Calculated properties

Calculations on an ordered monolayer of the amine C6H7N (R-NH2 → RNH2*, R = phenyl) on bare TiN(100) (3.2 molecules per nm², 2 per cell) with BEEF-vdW on rev-vdW-DF2 geometries (remark: not checked against measurements) yield a per-molecule reaction energy ΔE_r (from the uncoated surface and gaseous reactant, ΔE_r < 0 favorable) of -0.82 eV and a bare-substrate work function of 3.14 eV.
Calculations on substitutional tin neighboring the hydrogen interstitial in C [Fd3̄m, #227] (charge +1, atom: C with 4 C at 1.54 to 1.55 Å and 1 Sn at 2.57 Å, 1.8 Å from the defect) with r²SCAN ΔSCF (remark: such values missed their lab check) yield a C 1s core-level shift relative to the perfect crystal of 1.42 eV, a C 1s BE shift due to initial-state effects, relative to the perfect lattice of 1.59 eV and a final-state contribution to the C 1s core-level shift relative to the perfect crystal of -0.17 eV.